With DD-RSH-CAM, we obtain for Co on In's site in InAl3As4 [P-43m] (an ordered alloy) a distance from the Co atom to its nearest neighbour, As (charge 0) of 2.50 Å, a displacement of the Co atom from the lattice site (charge 0) of 0.00 Å, a distance from the Co atom to its nearest neighbour, As (charge -1) of 2.49 Å and a displacement of the Co atom from the lattice site (charge -1) of 0.00 Å. Calculations on the recoil ejection of AlF from the surface of AlN(10-10), with one F on each top Al and one H on each top N (kick along the outward normal to the group AlF as a whole, which has 3 Al-N bonds to the surface and whose Al lies 1.56 Å below the highest atom, 0.93 nm² cell at 0 K, one trajectory after a recoil of 14.74 eV) with r2SCAN molecular dynamics yield a gain in potential energy (at 6.91 fs) of 1.51 eV, a gain in potential energy (at 14.17 fs) of 4.08 eV, a gain in potential energy (at 22.4 fs) of 6.85 eV, a gain in potential energy (at 32.9 fs) of 9.04 eV, a gain in potential energy (at 46.4 fs) of 10.44 eV and a gain in potential energy (at 62.9 fs) of 11.02 eV. With r2SCAN+rVV10, we obtain for the reaction Zn-O-H* + AlMe3 → Zn-O-AlMe2* + CH4 (next cycle's ligand exchange; following O-H* + ZnMe2 → O-ZnMe* + CH4 and then O-ZnMe* + H2O → O-Zn(OH)* + CH4; the grafted Zn is bonded to one O and one OH of the surface) on α-cristobalite SiO2(101) surface with 4.9 single silanol groups/nm² (1.63 nm² cell) (remark: charges from the smooth valence density) a Bader charge of the reacting O atom at the transition state of -1.37 e, a Bader charge of the reacting H atom at the transition state of 0.48 e, a Bader charge of the reacting Al atom at the transition state of 2.33 e and a Bader charge of the reacting C atom at the transition state of -0.54 e. Calculations on aqueous Ti-O scission with F⁻ as the etching species (Ti(OH)F2-OTi(OH)3 cluster for TiO2) (3 further explicit waters, etchant at 1 mol/L, a path on which the metal first binds the new group) with ωB97M-V/SMD//B3LYP-D4 (remark: this method missed its lab check; the metal has fewer neighbors than in many solids, so may react far more easily than its film; the metal may hold too few waters; ωB97M-V's barriers on metals are below measured ones; forms with a further bridge, which can be much lower, were left out) yield a Gibbs energy barrier at 25 °C (largest rise from the reactants or any minimum reached first) of 41.2 kJ/mol and a log10 of the Eyring rate per bond in s⁻¹ (25 °C, 1 mol/L of etchant) of 5.6. With ωB97M-V/SMD//B3LYP-D4, we obtain for the aqueous reaction of HF2⁻ with [Ga(OH)3-OSi(OH)3]⁻ (a cluster representing a silicate of Ga) that breaks the Ga–O bond (3 further explicit waters, etchant at 1 mol/L, a path on which the metal first binds the new group) (remark: this method missed its lab check; the change with temperature is unreliable; continuum solvation is poor at so high a charge; the metal has fewer neighbors than in many solids, so may react far more easily than its film; the metal may hold too few waters; ωB97M-V's barriers on metals are below measured ones; forms with a further bridge, which can be much lower, were left out) a Gibbs energy barrier at 80 °C (largest rise from the reactants or any minimum reached first) of 38.4 kJ/mol and a log10 of the Eyring rate per bond in s⁻¹ (80 °C, 1 mol/L of etchant) of 7.2. Calculations on the Si-terminated HfSi(210) slab with SiH3Br adsorbed (bulk axes b < c < a) with RPBE//rev-vdW-DF2 (remark: the same calculation in rev-vdW-DF2 missed its lab check; some starts fell apart, so it may be short-lived) yield an adsorption energy (negative if bound) of -0.82 eV and a formation energy (against SiH4(g), HBr(g) and H2(g)) of -1.50 eV. Calculations on La on the Zr site paired with W on the Hf site in HfZrO4 [Pc, No. 7] (polar orthorhombic phase, Hf and Zr in alternate (001) planes, charge 0, spin 1/2, about C1 symmetry, nucleus: W with 7 O at 1.85 to 2.28 Å, part of the defect and with the most spin) with hybrid DFT (HSE06) (remark: transition-metal guests' couplings missed their lab check; the orbital term is left out, and may be large; the isotropic part lacks core polarization; in a test radical the isotropic part was over 25% off the all-electron value) yield an axial ¹⁸³W hyperfine coupling b (A∥ = a + 2b) of -35.5 MHz. Calculations on a Cl atom (bonded to Ge; accepting an H bond from O; one of 3 alike) of intact adsorbed GeCl4 on surface-hydroxylated m-HfO2(-111) (2.3 OH_t and 2.3 OH_br per nm²) (coverage 0.76 per nm²) with PBEsol ΔSCF on r2SCAN+rVV10 geometries (remark: its lab check passed, but had no case like this; at best metastable, as a reacted form is lower) yield a core-level Cl 2p3/2 binding energy (from the vacuum level of the adsorbate-free surface, calibrated to one measured line) of 203.58 eV.